GFN1-xTB (tight binding) predicts that GeC4 (R3m) has a mean atomic volume of 8.0 Å³/atom.
r2SCAN predicts that Cr2WTaP4 (Amm2) has a mean atomic volume of 13.7 Å³/atom.